{"formula": "ScIn3AlN5", "sg": "R3m", "xc": "SevenNet-l3i5 (machine-learned potential)", "G_VRH [GPa]": 50.83, "E_VRH [GPa]": 135.6, "elastic stiffness coefficient c11 [GPa]": 225.1, "elastic stiffness coefficient c12 [GPa]": 105.3, "elastic stiffness coefficient c13 [GPa]": 80.71, "elastic stiffness coefficient c33 [GPa]": 243.6}
{"formula": "CGa4Cl6O", "sg": "R3m, no. 160", "xc": "rVV10", "harmonic mean of the directional hole effective masses [mₑ]": 1.123}
{"formula": "AuSn2Bi3", "sg": "Cc", "xc": "DFT-LDA", "remark": "doubtful: it includes the strain energy of another functional's geometry", "formation energy from the elements [eV per atom]": 0.2}
{"formula": "KNa2ZnH5", "sg": "Immm, no. 71", "case": "(001) plane strained biaxially by -0.5%", "xc": "r2SCAN meta-GGA", "ε(0)": 13}
{"formula": "ordered SnSe1.75S0.25", "sg": "R3m, no. 160", "xc": "DD-r2SCANH", "theoretical E_gap [eV]": 1.2}
{"formula": "Li2NaTaS4", "sg": "P-42m, no. 111", "case": "(001) plane strained biaxially by +3%", "xc": "DFT (PBEsol)", "ε(0)": 4}
{"formula": "In3NAs2", "sg": "P3m1, no. 156", "case": "(10-10) plane strained biaxially by -1%", "xc": "DFT (PBEsol)", "lowest q = 0 optical phonon frequency ν_opt (minus sign if imaginary) [cm-1]": 32.06}
{"formula": "NaH2N", "sg": "P-421m", "case": "-1.5% biaxial strain in the (001) plane, other dimensions held", "xc": "DD-RSH-CAM", "theoretical smallest valence-to-conduction band gap at the same k-point [eV]": 6.205}